## H2MnO2, sheet, -1% biaxial strain in its plane
r²SCAN results
wavenumber of the lowest-lying optical phonon at the Brillouin zone centre (negative if imaginary): 228.3 cm⁻¹

## vanadium(V) oxide arsenate (P$\bar{1}$, #2), biaxial ε$_∥$ = +1%, (001) plane
PBE+D3(BJ) results
remark: doubtful
electron band mass: 5.82 m_0